Crystal, Space group, Theory, Bulk modulus [GPa]
RbInO2, R-3m, SevenNet-0 (machine-learned potential), 82
RuTaC, P-62m, PBEsol, 339
In2PAs, R-3m, PET-OMat-S (machine-learned potential), 48
ZnLaMg4, P4/mmm, PBEsol, 40
In2GaAl3P6, P3m1, PBEsol, 78
ZrHfN2O, I4mm, LDA, 173
InCrBi2O6, R3, PBEsol, 122
Zr3Se4Te2, P3m1, rVV10, 32
SnCaSeO6, P312, SevenNet-0 (machine-learned potential), 97
SnAlTi4, C2/m, PET-OMAD-S (machine-learned potential), 112
LaNiN, P42/mmc, PBEsol, 138
Cd2RhMg3, P4/mmm, r²SCAN, 68
AlZnSbS, R3m, PBEsol, 57
K2ScInI4Br2, P-1, PBEsol, 15
SrCN2, C2/m, PBEsol, 63
RuCo4Al5, P4/mmm, MACE-MPA-0 (machine-learned potential), 187